DFT results

r²SCAN+SOC predicts that Ba2Pd4As3Sb (P-4m2) has an average DOS within approximately ±0.2 eV of the Fermi level of 0.559 states/eV per atom.
hybrid DFT (HSE06) predicts that ZrRuCoMg (F-43m) (remark: doubtful: a missing or small moment may come from starting with too little spin, or none) has an average DOS within approximately ±0.2 eV of the Fermi level of 0.575 states/eV per atom and an avg. Fermi velocity vF of 5.495 10⁵ m/s.
DFT (LDA) gives Cu3SbSe4 (I-42m) (-2.25% biaxial strain in the (110) plane, other dimensions held) an average DOS within approximately ±0.2 eV of the Fermi level of 0.270 states/eV per atom.
mBEEF gives BaPd2In5 (Immm) an average DOS within approximately ±0.2 eV of the Fermi level of 0.315 states/eV per atom.